Computed values

formula; space group; method; result
F10K4ORu2; I4/mmm, No. 139; DFT-r2SCAN; volume 16.3 A^3/atom
AgLa5Si3; P-62m, No. 189; DFT-r2SCAN; total magnetic moment per atom 0.20 μ_B/atom
LaFe2Al2B; P4/mmm; DFT-r2SCAN; "magnitude of C_Q(B) 1.34 MHz; B NQR frequency ν_NQR (highest line) 0.673 MHz"
Mn3Rh4V; Pmmm, No. 47; DFT-r2SCAN; "V 3d orbital occupancy per atom 3.7; vanadium 3d band centre (filled states only, Fermi level at zero) -2.76 eV; Mn 3d orbital occupancy per atom 5.5; manganese 3d band centre (filled states only, Fermi level at zero) -2.75 eV; Rh 4d orbital occupancy per atom 8.4; rhodium 4d band centre (filled states only, Fermi level at zero) -2.93 eV"
BrGeI; P3m1, No. 156; r2SCAN + SOC; "SOC-induced valence-band spin splitting 100 meV; spin-splitting energy ΔE (CB) 21 meV; spin-splitting strength α in the conduction band 0.51 eV Å"
CeCs2O12Te3; R-3m, No. 166; DFT-r2SCAN; volume 16.4 A^3/atom
Ca3Cl8Mn; R-3m, No. 166; r2SCAN+U+rVV10; "conduction-band density-of-states effective mass 0.98 mₑ; N_C (300 K) 2.5e+19 per cm³; E(next same-spin CB) − E(lowest CB) 0.10 eV; effective mass of a hole (m*_h) 2.7 mₑ; m_h* (DOS) 3.6 mₑ; effective valence band density of states (300 K) 1.7e+20 per cm³"
Fr2SeF6; P-3m1; r2SCAN shifted to the HSE06 gap; "real part of the refractive index at 589 nm with the electric field perpendicular to c 1.70; n (E ∥ c, λ = 589 nm) 1.69"